Calculated properties

Ca2RhPt3 in R-3m, neutral Rh vacancy, 24-atom cell, from the pure elements
functional: r2SCAN+D3(BJ)-ATM
defect formation enthalpy ΔH$_{f}$: 1.59 eV

TiNbWRu in Pmmm, neutral W-on-Nb antisite, 32-atom cell, from the pure elements
functional: r2SCAN
defect formation enthalpy ΔH$_{f}$: 0.30 eV

Fe$_{3}$V$_{2}$Ta in P4/mmm, neutral Vac$_{\mathrm{Ta}}$ center, 24-atom simulation cell, with respect to the elemental phases
functional: r2SCAN
remark: doubtful: the cells may be in different spin or electronic states, so their differences needn't come from the stated change
defect formation enthalpy ΔH$_{f}$: 1.55 eV

Bi$_{2}$SnY$_{4}$ in I-42d, neutral C$_{\mathrm{i}}$ center, 28-atom simulation cell, with respect to the elemental phases
functional: r2SCAN
defect formation enthalpy ΔH$_{f}$: 0.86 eV

MoVC in P3m1, neutral Vac$_{\mathrm{Mo}}$ center, 27-atom simulation cell, with respect to the elemental phases
functional: rMS-RPBEl
remark: doubtful: it includes the strain energy of another functional's geometry
defect formation enthalpy ΔH$_{f}$: 3.60 eV

InZn$_{3}$Y$_{4}$ in R-3m, neutral V$_{\mathrm{Zn}}$ center (8-fold site), 32-atom simulation cell, with respect to the elemental phases
functional: PET-OMat-S (machine-learned potential)
defect formation enthalpy ΔH$_{f}$: 1.52 eV

In$_{2}$Cd$_{3}$GeO$_{8}$ in Cm, neutral V$_{\mathrm{O}}$ center (site 7 of 8), 28-atom simulation cell, with respect to the elemental phases
functional: MACE-MPA-0 (machine-learned potential)
defect formation enthalpy ΔH$_{f}$: 3.13 eV

In$_{4}$AsSb$_{3}$ in I-42m, neutral In$_{\mathrm{Sb}}$ center (site 2 of 2), 32-atom simulation cell, with respect to the elemental phases
functional: LDA
remark: doubtful: it includes the strain energy of another functional's geometry
defect formation enthalpy ΔH$_{f}$: 0.95 eV